When Mg4Pb2Se5S [C2/m, no. 12] is calculated with hybrid DFT (HSE06), the average distance from S to its 6 nearest neighbors is 2.710 Å and the average distance from Se to its 6 nearest neighbors is 2.870 Å.

When Pb3SnSe2S2 [C2/m, no. 12] is calculated with DFT (r2SCAN), the average distance from S to its 6 nearest neighbors is 2.987 Å and the average distance from Se to its 6 nearest neighbors is 3.053 Å.

We ran DFT-PBEsol on Ra2SrSeS2 [C2/c, no. 15] and found that its average distance from S to its 6 nearest neighbors is 3.201 Å and its average distance from Se to its 6 nearest neighbors is 3.251 Å.

When Sr6Te2S3Se [C2, no. 5] is calculated with DFT (r2SCAN), the average distance from S to its 6 nearest neighbors is 3.099 Å and the average distance from Te to its 6 nearest neighbors is 3.253 Å.